Simulation summary

Q: What does DFT-r2SCAN give for V2Ru3Zn (space group P4/mmm) (-2.4% uniaxial strain along [001])?
A: The D(E) averaged from about 0.2 eV below to about 0.2 eV above EF is 0.629 states/eV per atom, the ΔE vs. the undeformed cell is 6.616 meV atom⁻¹ and the tension-positive uniaxial stress is -6.720 GPa.

Q: What does DFT-PBEsol give for LaPdP (space group F4̄3m)?
A: The hole conductivity effective mass (directional harmonic mean) is 0.213 m_e, the C11 is 148.1 GPa, the C12 is 76.78 GPa and the C44 is 0.04 GPa.

Q: What does MACE-MPA-0 (machine-learned potential) give for PdNiSi₂ (space group Cm)?
A: The lowest zone-center optical phonon frequency (negative if imaginary) is 118.2 cm-1.

Task: estimate the DFT-HSE06 result for Ga₅PAsSb₃ (space group R3m) (+1.5% uniaxial deformation along [112̄0], cell otherwise fixed).
Answer: ΔE vs. the undeformed cell 2.090 meV atom⁻¹ and tension-positive uniaxial stress 1.685 GPa

Q: What does DFT-HSE06 give for SrFeCoSi₂ (space group I4̄m2) (under biaxial strain of +1.5% in the (001) plane) (remark: without LO-TO splitting)?
A: The top zone-centre optical mode is 414 cm-1.

Q: What does DFT-HSE06 give for Si (space group Pbam)?
A: The computed band gap Eg is 1.53 eV.
Experimentally, Si (cubic, Fd-3m) has a band gap of 1.12 eV (298 K).

Q: What does DFT-PBEsol give for Ti₅Cr (space group P4/mmm)?
A: The ΔEf is 0.06 eV per atom.

Task: estimate the DFT (LDA) result for CaBi (space group P63/mmc).
Answer: D(E) averaged from about 0.2 eV below to about 0.2 eV above EF 0.333 states/eV per atom and mean Fermi velocity ⟨vF⟩ 7.806 10⁵ m/s

Task: estimate the DFT-PBEsol result for NbIrLi (space group P6̄2m).
Answer: K0 179 GPa

Q: What does TASK give for Fr₂KH₃ (space group I4/mmm)?
A: The computed lowest direct bandgap is 4.627 eV.

Task: estimate the DFT-PBEsol result for Ti7MnGe4 (space group C2/m) (+1.6% biaxial strain in the (001) plane, other dimensions held).
Answer: mean nearest-neighbour distance 2.570 Å, shortest Mn–neighbor distance in the first coordination shell 2.545 Å and longest Mn bond length in the first coordination shell 2.580 Å

Q: What does SOGGA give for L12 Ni₃Al (under biaxial strain of +1.2% in the (110) plane)?
A: The net magnetization is 0.18 Bohr magnetons per atom.
Experimentally, unstrained Ni3Al (Pm-3m) has a saturation moment per atom of 0.0563 μB (magnetization measurement).